DFT results

When tetragonal Sr5Sb2OTe [P4/mmm] is calculated with GGA-PBEsol, the lowest optical phonon at the zone centre (negative if imaginary) is 37.71 cm⁻¹. When orthorhombic Al5PAs2Sb2 [Imm2] is calculated with r²SCAN, the energy of formation is -0.46 eV per atom. When tetragonal RhNiSi4 [P4/mmm] is calculated with GGA-PBEsol, the shear modulus (Hill average) is 49.95 GPa, the Young's modulus (Hill average) is 136.7 GPa, the highest zone-centre vibration of the computed cell is 427.9 cm⁻¹, the energy of mixing from NiSi2 and RhSi2 in the Fm-3m structure is -25.39 meV/atom, the Poisson's ratio (Hill average) is 0.368 and the longitudinal speed of sound in a polycrystal is 6.626 km/s. When CdHgSSe [Pmm2] is calculated with GGA-PBEsol (remark: without LO-TO splitting), the top optical phonon is 251 cm⁻¹. We ran GGA-PBEsol on trigonal Al2Hg2MgBa [P-3m1] and found that its energy of formation is -0.32 eV per atom. We ran HSE on tetragonal ZnAu2Cu [I-4m2] and found that its energy of formation is -0.17 eV per atom. When rhombohedral InZnCuBa [R3m] is calculated with r2SCAN+rVV10 (remark: doubtful: it includes the strain energy of another functional's geometry), the energy of formation is -0.23 eV per atom. When tetragonal PdNb6Mo [I4/mmm] is calculated with TM, the computed band gap is 0.00 eV. We ran DFT-LDA on trigonal Al3GaIn2As6 [P3m1] (remark: doubtful: it includes the strain energy of another functional's geometry) and found that its energy of formation is -0.32 eV per atom. When PbSnTe2 [R-3m] is calculated with BEEF-vdW, the volume is 35.3 Å³ per atom. We ran GGA-PBEsol on RbMgSb [P4/nmm] and found that its volume is 33.3 Å³ per atom. We ran GGA-PBEsol on trigonal NaLiGeF6 [P312] and found that its energy of formation is -2.74 eV per atom. We ran HSE on Zr3Zn2In [P4/mmm] and found that its energy of formation is -0.29 eV per atom. We ran PET-OMAD-S (machine-learned potential) on trigonal CaBa2Te3 [P-3m1] and found that its bulk modulus is 34 GPa. When orthorhombic AlGa4As5 [Imm2] is calculated with GFN1-xTB (tight binding), the elastic Debye temperature is 283.6 K. We ran GGA-PBEsol on cubic Pb3P4 [P-43m] and found that its density of states within about 0.2 eV of the Fermi level is 0.166 states/eV per atom, its shear modulus (Hill average) is 17.10 GPa, its Young's modulus (Hill average) is 40.37 GPa, its elastic constant C11 is 39.06 GPa, its elastic constant C12 is 12.07 GPa and its elastic constant C44 is 20.03 GPa.